Simulation summary

gaseous PtBr3, name: platinum tribromide by binary-encounter-Bethe (BEB) theory on Hartree-Fock orbitals with an ωB97M-V threshold (remark: not checked against measurements; Hartree-Fock's electronic state may differ from DFT's) -> 70 eV total electron ionisation (EI) cross-section 16.1 Å², 100 eV total electron ionisation (EI) cross-section 15.4 Å², 200 eV total electron ionisation (EI) cross-section 11.9 Å², 500 eV total electron ionisation (EI) cross-section 6.89 Å², 1000 eV total electron ionisation (EI) cross-section 4.15 Å²
gaseous IrF2(NH2), name: amidodifluoroiridium by binary-encounter-Bethe (BEB) theory on Hartree-Fock orbitals with an ωB97M-V threshold (remark: not checked against measurements; Hartree-Fock's electronic state may differ from DFT's) -> 70 eV total electron ionisation (EI) cross-section 9.17 Å², 100 eV total electron ionisation (EI) cross-section 9.44 Å², 200 eV total electron ionisation (EI) cross-section 8.20 Å², 500 eV total electron ionisation (EI) cross-section 5.21 Å², 1000 eV total electron ionisation (EI) cross-section 3.26 Å²
gaseous SeMe2, name: dimethylselenium by binary-encounter-Bethe (BEB) theory on Hartree-Fock orbitals with an ωB97M-V threshold (remark: not checked against measurements) -> 70 eV total electron ionisation (EI) cross-section 10.4 Å², 100 eV total electron ionisation (EI) cross-section 9.84 Å², 200 eV total electron ionisation (EI) cross-section 7.48 Å², 500 eV total electron ionisation (EI) cross-section 4.24 Å², 1000 eV total electron ionisation (EI) cross-section 2.54 Å²
gaseous RuH(CO)2, name: dicarbonylhydridoruthenium by binary-encounter-Bethe (BEB) theory on Hartree-Fock orbitals with an ωB97M-V threshold (remark: not checked against measurements; Hartree-Fock's electronic state may differ from DFT's) -> 70 eV total electron ionisation (EI) cross-section 11.4 Å², 100 eV total electron ionisation (EI) cross-section 11.4 Å², 200 eV total electron ionisation (EI) cross-section 9.58 Å², 500 eV total electron ionisation (EI) cross-section 5.89 Å², 1000 eV total electron ionisation (EI) cross-section 3.64 Å²
gaseous GeMe(NMe2), name: (dimethylamido)(methyl)germanium by binary-encounter-Bethe (BEB) theory on Hartree-Fock orbitals with an ωB97M-V threshold (remark: not checked against measurements) -> 70 eV total electron ionisation (EI) cross-section 14.4 Å², 100 eV total electron ionisation (EI) cross-section 13.8 Å², 200 eV total electron ionisation (EI) cross-section 10.7 Å², 500 eV total electron ionisation (EI) cross-section 6.19 Å², 1000 eV total electron ionisation (EI) cross-section 3.72 Å²
gaseous SiHBrI, name: bromoiodosilyl radical by binary-encounter-Bethe (BEB) theory on Hartree-Fock orbitals with an ωB97M-V threshold (remark: not checked against measurements) -> 70 eV total electron ionisation (EI) cross-section 12.5 Å², 100 eV total electron ionisation (EI) cross-section 11.5 Å², 200 eV total electron ionisation (EI) cross-section 8.37 Å², 500 eV total electron ionisation (EI) cross-section 4.60 Å², 1000 eV total electron ionisation (EI) cross-section 2.71 Å²
gaseous Sn(SH)2, name: bis(sulfanyl)tin by binary-encounter-Bethe (BEB) theory on Hartree-Fock orbitals with an ωB97M-V threshold (remark: not checked against measurements) -> 70 eV total electron ionisation (EI) cross-section 12.2 Å², 100 eV total electron ionisation (EI) cross-section 11.2 Å², 200 eV total electron ionisation (EI) cross-section 8.16 Å², 500 eV total electron ionisation (EI) cross-section 4.48 Å², 1000 eV total electron ionisation (EI) cross-section 2.64 Å²
gaseous GaMe3(NCMe), name: (acetonitrile)trimethylgallium by binary-encounter-Bethe (BEB) theory on Hartree-Fock orbitals with an ωB97M-V threshold (remark: not checked against measurements) -> 70 eV total electron ionisation (EI) cross-section 18.9 Å², 100 eV total electron ionisation (EI) cross-section 18.3 Å², 200 eV total electron ionisation (EI) cross-section 14.6 Å², 500 eV total electron ionisation (EI) cross-section 8.75 Å², 1000 eV total electron ionisation (EI) cross-section 5.38 Å²
gaseous AlMeI2, name: diiodo(methyl)aluminium by binary-encounter-Bethe (BEB) theory on Hartree-Fock orbitals with an ωB97M-V threshold (remark: not checked against measurements) -> 70 eV total electron ionisation (EI) cross-section 15.8 Å², 100 eV total electron ionisation (EI) cross-section 14.5 Å², 200 eV total electron ionisation (EI) cross-section 10.6 Å², 500 eV total electron ionisation (EI) cross-section 5.84 Å², 1000 eV total electron ionisation (EI) cross-section 3.45 Å²
gaseous GaF(OH), name: fluoro(hydroxo)gallium by binary-encounter-Bethe (BEB) theory on Hartree-Fock orbitals with an ωB97M-V threshold (remark: not checked against measurements) -> 70 eV total electron ionisation (EI) cross-section 5.19 Å², 100 eV total electron ionisation (EI) cross-section 5.42 Å², 200 eV total electron ionisation (EI) cross-section 4.88 Å², 500 eV total electron ionisation (EI) cross-section 3.28 Å², 1000 eV total electron ionisation (EI) cross-section 2.13 Å²
gaseous WO2(NEtMe)2, name: bis(ethylmethylamido)dioxotungsten by binary-encounter-Bethe (BEB) theory on Hartree-Fock orbitals with an ωB97M-V threshold (remark: not checked against measurements; Hartree-Fock's electronic state may differ from DFT's) -> 70 eV total electron ionisation (EI) cross-section 25.5 Å², 100 eV total electron ionisation (EI) cross-section 25.5 Å², 200 eV total electron ionisation (EI) cross-section 20.9 Å², 500 eV total electron ionisation (EI) cross-section 12.6 Å², 1000 eV total electron ionisation (EI) cross-section 7.70 Å²
gaseous Rh(PF3)4, name: tetrakis(trifluorophosphine)rhodium by binary-encounter-Bethe (BEB) theory on Hartree-Fock orbitals with an ωB97M-V threshold (remark: not checked against measurements; Hartree-Fock's electronic state may differ from DFT's) -> 70 eV total electron ionisation (EI) cross-section 21.8 Å², 100 eV total electron ionisation (EI) cross-section 23.5 Å², 200 eV total electron ionisation (EI) cross-section 21.6 Å², 500 eV total electron ionisation (EI) cross-section 14.3 Å², 1000 eV total electron ionisation (EI) cross-section 9.11 Å²
gaseous Os(OH), name: hydroxoosmium by binary-encounter-Bethe (BEB) theory on Hartree-Fock orbitals with an ωB97M-V threshold (remark: not checked against measurements; its ionization threshold is unsure; Hartree-Fock's electronic state may differ from DFT's) -> 70 eV total electron ionisation (EI) cross-section 7.49 Å², 100 eV total electron ionisation (EI) cross-section 7.32 Å², 200 eV total electron ionisation (EI) cross-section 5.94 Å², 500 eV total electron ionisation (EI) cross-section 3.59 Å², 1000 eV total electron ionisation (EI) cross-section 2.20 Å²
gaseous NH2Br, name: bromoamine by binary-encounter-Bethe (BEB) theory on Hartree-Fock orbitals with an ωB97M-V threshold (remark: not checked against measurements) -> 70 eV total electron ionisation (EI) cross-section 6.57 Å², 100 eV total electron ionisation (EI) cross-section 6.30 Å², 200 eV total electron ionisation (EI) cross-section 4.89 Å², 500 eV total electron ionisation (EI) cross-section 2.82 Å², 1000 eV total electron ionisation (EI) cross-section 1.69 Å²
gaseous InCl2(NiPr2), name: dichloro(diisopropylamido)indium by binary-encounter-Bethe (BEB) theory on Hartree-Fock orbitals with an ωB97M-V threshold (remark: not checked against measurements) -> 70 eV total electron ionisation (EI) cross-section 26.9 Å², 100 eV total electron ionisation (EI) cross-section 26.3 Å², 200 eV total electron ionisation (EI) cross-section 21.1 Å², 500 eV total electron ionisation (EI) cross-section 12.5 Å², 1000 eV total electron ionisation (EI) cross-section 7.65 Å²
gaseous Te(OH)(OMe), name: hydroxo(methoxo)tellurium by binary-encounter-Bethe (BEB) theory on Hartree-Fock orbitals with an ωB97M-V threshold (remark: not checked against measurements) -> 70 eV total electron ionisation (EI) cross-section 10.5 Å², 100 eV total electron ionisation (EI) cross-section 10.2 Å², 200 eV total electron ionisation (EI) cross-section 8.20 Å², 500 eV total electron ionisation (EI) cross-section 4.86 Å², 1000 eV total electron ionisation (EI) cross-section 2.96 Å²
gaseous P(SiH3)3, name: tris(silyl)phosphine by binary-encounter-Bethe (BEB) theory on Hartree-Fock orbitals with an ωB97M-V threshold (remark: not checked against measurements) -> 70 eV total electron ionisation (EI) cross-section 16.3 Å², 100 eV total electron ionisation (EI) cross-section 15.1 Å², 200 eV total electron ionisation (EI) cross-section 11.1 Å², 500 eV total electron ionisation (EI) cross-section 6.11 Å², 1000 eV total electron ionisation (EI) cross-section 3.61 Å²
gaseous MoOCl(NH2), name: amidochlorooxomolybdenum by binary-encounter-Bethe (BEB) theory on Hartree-Fock orbitals with an ωB97M-V threshold (remark: not checked against measurements; Hartree-Fock's electronic state may differ from DFT's; a ground state's spin is unsure) -> 70 eV total electron ionisation (EI) cross-section 10.8 Å², 100 eV total electron ionisation (EI) cross-section 10.8 Å², 200 eV total electron ionisation (EI) cross-section 8.81 Å², 500 eV total electron ionisation (EI) cross-section 5.31 Å², 1000 eV total electron ionisation (EI) cross-section 3.25 Å²
gaseous SiF(NMe2)3, name: tris(dimethylamino)fluorosilane by binary-encounter-Bethe (BEB) theory on Hartree-Fock orbitals with an ωB97M-V threshold (remark: not checked against measurements) -> 70 eV total electron ionisation (EI) cross-section 26.5 Å², 100 eV total electron ionisation (EI) cross-section 26.2 Å², 200 eV total electron ionisation (EI) cross-section 21.2 Å², 500 eV total electron ionisation (EI) cross-section 12.6 Å², 1000 eV total electron ionisation (EI) cross-section 7.65 Å²
gaseous Fe(CO)2(NO)2, name: dicarbonyldinitrosyliron by binary-encounter-Bethe (BEB) theory on Hartree-Fock orbitals with an ωB97M-V threshold (remark: not checked against measurements; its ionization threshold is unsure; Hartree-Fock's electronic state may differ from DFT's; spin-contaminated) -> 70 eV total electron ionisation (EI) cross-section 11.8 Å², 100 eV total electron ionisation (EI) cross-section 12.5 Å², 200 eV total electron ionisation (EI) cross-section 11.3 Å², 500 eV total electron ionisation (EI) cross-section 7.38 Å², 1000 eV total electron ionisation (EI) cross-section 4.69 Å²
gaseous SbMe2(NHMe), name: dimethyl(methylamido)antimony by binary-encounter-Bethe (BEB) theory on Hartree-Fock orbitals with an ωB97M-V threshold (remark: not checked against measurements) -> 70 eV total electron ionisation (EI) cross-section 15.7 Å², 100 eV total electron ionisation (EI) cross-section 15.1 Å², 200 eV total electron ionisation (EI) cross-section 11.6 Å², 500 eV total electron ionisation (EI) cross-section 6.68 Å², 1000 eV total electron ionisation (EI) cross-section 4.01 Å²
gaseous Ti(O)H, name: hydridooxotitanium by binary-encounter-Bethe (BEB) theory on Hartree-Fock orbitals with an ωB97M-V threshold (remark: not checked against measurements; its ionization threshold is unsure; Hartree-Fock's electronic state may differ from DFT's) -> 70 eV total electron ionisation (EI) cross-section 6.62 Å², 100 eV total electron ionisation (EI) cross-section 6.40 Å², 200 eV total electron ionisation (EI) cross-section 5.15 Å², 500 eV total electron ionisation (EI) cross-section 3.10 Å², 1000 eV total electron ionisation (EI) cross-section 1.90 Å²
gaseous PEt, name: ethylphosphorus by binary-encounter-Bethe (BEB) theory on Hartree-Fock orbitals with an ωB97M-V threshold (remark: not checked against measurements) -> 70 eV total electron ionisation (EI) cross-section 9.43 Å², 100 eV total electron ionisation (EI) cross-section 8.92 Å², 200 eV total electron ionisation (EI) cross-section 6.79 Å², 500 eV total electron ionisation (EI) cross-section 3.85 Å², 1000 eV total electron ionisation (EI) cross-section 2.30 Å²
gaseous CH2FCH2, name: 2-fluoroethyl radical by binary-encounter-Bethe (BEB) theory on Hartree-Fock orbitals with an ωB97M-V threshold (remark: not checked against measurements) -> 70 eV total electron ionisation (EI) cross-section 5.72 Å², 100 eV total electron ionisation (EI) cross-section 5.82 Å², 200 eV total electron ionisation (EI) cross-section 4.92 Å², 500 eV total electron ionisation (EI) cross-section 3.03 Å², 1000 eV total electron ionisation (EI) cross-section 1.88 Å²